DFT results

When Mo<sub>Hf</sub> (site 3 of 4) in Hf<sub>7</sub>C<sub>2</sub>N<sub>5</sub> (No. 139) (x_Mo = 7.14%) is calculated with r2SCAN, the unit-cell edge length a is 3.204 angstrom, the lattice parameter c is 31.97 angstrom, the avg. dopant–NN distance (6 neighbors) is 2.293 angstrom and the change in average atomic volume is -1.095 %.
When Au<sub>18</sub>PtPd<sub>14</sub> (No. 12) is calculated with PBEsol, the unit-cell edge length a is 14.61 angstrom, the unit-cell edge length b is 10.41 angstrom and the lattice parameter c is 7.524 angstrom.
We ran r2SCAN on V<sub>2</sub>TiSi<sub>6</sub> (No. 21) and found that its unit-cell edge length a is 4.603 angstrom, its unit-cell edge length b is 7.936 angstrom, its lattice parameter c is 6.387 angstrom, its calculated density is 4.530 g cm⁻³, its mean nearest-neighbour distance is 2.489 angstrom and its minimum atomic pair distance r<sub>min</sub> is 2.469 angstrom.
We ran PBEsol on P<sub>S</sub> in CoRb<sub>2</sub>S<sub>2</sub> (No. 72) (x_P = 12.5%) (remark: not the ground state; doubtful) and found that its unit-cell edge length a is 6.910 angstrom, its unit-cell edge length b is 12.98 angstrom, its lattice parameter c is 5.947 angstrom, its avg. dopant–NN distance (2 neighbors) is 2.122 angstrom and its change in average atomic volume is -0.026 %.
When AlCuSe<sub>2</sub> (No. 84) is calculated with HSE06, the unit-cell edge length a is 6.103 angstrom and the lattice parameter c is 6.180 angstrom.
We ran r2SCAN on C<sub>N</sub> (next to 4 Hf, 1 Mo and 1 Ti) in MoTiHf<sub>2</sub>N<sub>2</sub> (No. 38) (site fraction 1/8) and found that its unit-cell edge length a is 3.172 angstrom, its unit-cell edge length b is 7.506 angstrom, its lattice parameter c is 6.956 angstrom, its avg. dopant–NN distance (6 neighbors) is 2.194 angstrom and its change in average atomic volume is 0.613 %.
When SnAg (No. 87) is calculated with r2SCAN, the unit-cell edge length a is 10.71 angstrom, the lattice parameter c is 3.147 angstrom, the calculated density is 8.345 g cm⁻³, the mean nearest-neighbour distance is 2.885 angstrom and the minimum atomic pair distance r<sub>min</sub> is 2.859 angstrom.
When Al<sub>V</sub> in kagome-staircase V<sub>2</sub>Ni<sub>3</sub>O<sub>8</sub> (site fraction 1/4) is calculated with r2SCAN, the unit-cell edge length a is 5.757 angstrom, the unit-cell edge length b is 11.27 angstrom, the lattice parameter c is 8.205 angstrom, the avg. dopant–NN distance (4 neighbors) is 1.803 angstrom and the change in average atomic volume is -2.766 %.